Crystal, Symmetry, Case, Theory, Remark, Result
InSiS3, P-31m, -, r2SCAN with spin–orbit coupling, -, number density of carriers of each sign without doping at 900 K 2.8e+15 cm⁻³
V2Ni2SrO8, I41cd, at 600 K, r2SCAN+U, -, intragrain lattice thermal conductivity along a for a grain size of 100 nm 1.2 W/m-K; lattice contribution to the thermal conductivity along b within one grain of size 100 nm 1.2 W/m-K; lattice thermal conductivity along the c axis within a single 100 nm grain 1.6 W/m-K
polar orthorhombic ZrO2, -, -, r2SCAN, signs depend on the cell's orientation, bare electronic contribution to r13 0.95 pm/V; bare electronic contribution to r33 -1.59 pm/V; bare electronic contribution to r23 0.48 pm/V; bare electronic contribution to r51 0.94 pm/V; bare electronic contribution to r42 0.51 pm/V
CuInTeS, Cc, holes, r2SCAN with spin–orbit coupling, "The undoped crystal's own electrons and holes change the coefficient by 10 μV/K or more up to 10¹⁸ per cm³ at 600 K and up to 10¹⁹ at 900 K, and the second set's often at heavier doping and lower temperature too. Those values, of which some even have their sign reversed, hang on the gap, and on giving electrons and holes the same relaxation time. r2SCAN usually makes a gap too narrow. HSE06 gives these bands a gap of 1.00 eV", maximum power factor per unit relaxation time (PF/τ) at 300 K 12 ×10¹⁰ W/(m K² s); maximum power factor per unit relaxation time (PF/τ) at 600 K 36 ×10¹⁰ W/(m K² s); maximum power factor per unit relaxation time (PF/τ) at 900 K 59 ×10¹⁰ W/(m K² s)